Calculated properties

We ran PBEsol on HSE06 geometries on F on O's site next to Y on Hf's site in HfO2 (space group Pca21) (charge -1, spin 1/2, on the O site with 3 Hf at a mean 2.10 Å, about C1 symmetry, nucleus: Hf with 7 O at 2.06 to 2.25 Å, 3.15 Å from the atom with the most spin) (remark: hardly checked against measurements for such a metal; this charge is never the stable one; the electron may be partly the host's own; the orbital term is left out, and may be large; the isotropic part lacks core polarization) and found that its isotropic ¹⁷⁷Hf hyperfine coupling a is 3.94 MHz and its axial ¹⁷⁷Hf hyperfine coupling b (A∥ = a + 2b) is 8.23 MHz.